* metal-ferroelectric-metal stack of (111)-oriented Pca2_1 Hf$_{0.5}$Zr$_{0.5}$O$_{2}$ and Pt(111) electrodes at zero bias, 6 cation planes thick, ordered alloy, fcc Pt strained to fit the film, abrupt single-domain model, polarization counted from cubic fluorite, with Nb in place of all the outermost cations and 1/2 O added for each outermost cation at its top interface, polarized toward the top interface, at the interface that the polarization points toward: r2SCAN+rVV10 (remark: not checked against measurements; an electrode reconstructed; the film became distorted at an interface; the film reconstructed here) number of contacts per unit area between film O and electrode Pt atoms 8.8 per nm², shortest contact distance between film O and electrode Pt atoms 2.04 Å, mean separation of film O and electrode Pt atoms in contact across the interface 2.17 Å, number of contacts per unit area between film Nb and electrode Pt atoms 15.5 per nm², shortest contact distance between film Nb and electrode Pt atoms 2.78 Å, mean separation of film Nb and electrode Pt atoms in contact across the interface 3.16 Å